According to SevenNet-l3i5 (machine-learned potential), HfSiN$_{2}$O (space group Cc) has a formation energy per atom of -1.89 eV per atom.
According to PBE+U, Li$_{5}$VO$_{5}$ (space group C2/c) has a formation energy per atom of -2.36 eV per atom.
At the PET-OMat-S (machine-learned potential) level, ordered MgS$_{0.5}$Se$_{0.5}$ (space group P3m1) shows a formation energy per atom of -1.33 eV per atom.
At the DFT (LDA) level, Ta$_{2}$ReMoP$_{4}$ (space group P3m1) (remark: doubtful: it includes the strain energy of another functional's geometry) shows a formation energy per atom of -0.73 eV per atom.
At the rev-vdW-DF2 level, Ga2TeSe (space group P-6m2) shows a formation energy per atom of -0.42 eV per atom.
At the LAK level, ZrTi$_{2}$N$_{2}$O (space group I4mm) (remark: doubtful: it includes the strain energy of another functional's geometry) shows a formation energy per atom of -1.98 eV per atom.
At the DFT (r2SCAN) level, ScAlSb$_{2}$ (space group P4/mmm) shows a formation energy per atom of -0.46 eV per atom.
According to PBE+D3(BJ), TaReSe4 (space group P-6m2) has a formation energy per atom of -0.47 eV per atom.
At the AM05 level, TaCrC$_{2}$ (space group R$\bar{3}$m) (remark: doubtful: it includes the strain energy of another functional's geometry) shows a formation energy per atom of -0.26 eV per atom.
According to SevenNet-l3i5 (machine-learned potential), SnCdZnO$_{3}$ (space group P3m1) has a formation energy per atom of -1.07 eV per atom.
In experiments on MgZn2 (MgZn2 type (C14), P63/mmc), the formation enthalpy is -32.7 kJ/mol (298 K). At the MACE-MPA-0 (machine-learned potential) level, cubic Laves phase MgZn$_{2}$ (relaxed from the R32 structure) shows a formation energy per atom of -0.12 eV per atom.
According to PET-MAD-S 1.6 (machine-learned potential), ordered Sn$_{2.5}$Ge$_{1.5}$C (space group Cm) has a formation energy per atom of 0.56 eV per atom.
When HfO2 (phase not stated) is measured, the formation enthalpy is -1146 kJ/mol. At the DFT (PBEsol) level, HfO2 (space group I4/m) (remark: doubtful) shows a formation energy per atom of -3.53 eV per atom.
According to DFT (PBE), Sr$_{2}$InTaO$_{6}$ (space group Fm$\bar{3}$m) has a formation energy per atom of -2.62 eV per atom.
At the DFT (r2SCAN) level, PtPN3 (space group Amm2) (remark: doubtful: it includes the strain energy of another functional's geometry) shows a formation energy per atom of 0.40 eV per atom.
According to DFT (PBEsol), WTiN (space group Pmn2$_{1}$) has a formation energy per atom of -0.98 eV per atom.